Within r2SCAN, ordered W0.5Mo0.5O3 [P4/mmm] is found to have a ΔE_f of -2.1 eV/atom.

ordered Cd0.8Hg0.2Se [I-4] was studied in LDA (remark: doubtful: it includes the strain energy of another functional's geometry), where its ΔE_f equals -0.5 eV/atom.

MoZrSnSe6 [P312] was studied in rev-vdW-DF2, where its ΔE_f equals -0.6 eV/atom.

Within HSE06+D3(BJ), ordered Ge0.25Sn0.75S1.25Te0.75 [P3m1] (remark: doubtful: it includes the strain energy of another functional's geometry) is found to have a ΔE_f of -0.3 eV/atom.

BaSrScHfO6 [F-43m] was studied in r2SCAN, where its ΔE_f equals -3.3 eV/atom.

Within r2SCAN, Mg2CdHgTe4 [I-4] is found to have a ΔE_f of -0.7 eV/atom.

Within HSE06, CaMgSb [I4/mmm] (remark: doubtful: it includes the strain energy of another functional's geometry) is found to have a ΔE_f of -0.8 eV/atom.

LaCu2Ga [P63/mmc] was studied in BEEF-vdW, where its ΔE_f equals -0.3 eV/atom.

Within r2SCAN, Ba3VN3 [Cmcm] is found to have a ΔE_f of -1.0 eV/atom.

Within r2SCAN, TlUF6 [R-3] is found to have a ΔE_f of -3.4 eV/atom.

Within PET-OMat-S (machine-learned potential), Rb2PdBrCl2I [Amm2] is found to have a ΔE_f of -1.4 eV/atom.

TaHg5 [P4/mmm] was studied in LDA (remark: doubtful: it includes the strain energy of another functional's geometry), where its ΔE_f equals 0.2 eV/atom.

Mo6AlSi [P4/mmm] was studied in BLYP (remark: doubtful: it includes the strain energy of another functional's geometry), where its ΔE_f equals 0.1 eV/atom.

Within HSE06, NaCl-type tin telluride (remark: doubtful: it includes the strain energy of another functional's geometry) is found to have a ΔE_f of -0.3 eV/atom. Experimentally, it has a formation enthalpy of -61.2 kJ/mol (NaCl structure (B1), 298 K).

CdCoC4N4Se4 [I-4] was studied in LDA (remark: doubtful: it includes the strain energy of another functional's geometry), where its ΔE_f equals 0.3 eV/atom.

Within HSE06, Cs4CuAgAs2 [C2/m] (remark: doubtful: it includes the strain energy of another functional's geometry) is found to have a ΔE_f of -0.4 eV/atom.